Computed values

At the WC level, AgCrTeF2 (P4/mmm) (spins parallel) shows a DOS within ~0.4 eV of EF of 0.262 states/eV per atom, a spin polarization near the Fermi level of 60.56 % and a max. atomic spin moment ms of 2.886 Bohr magnetons.